With GGA-PBEsol, we obtain for Cd3 S2 Se3 Te1 Zn3 in Pm a CBM effective mass of 0.08 m0.

Calculations on a neutral Ru vacancy (V_Ru) in Ge1 Ru1 Ti1 in Pnma (24-atom cell) with r²SCAN yield a mean density of states in a window of roughly ±0.4 eV centred on E_F of 0.561 states/eV per atom.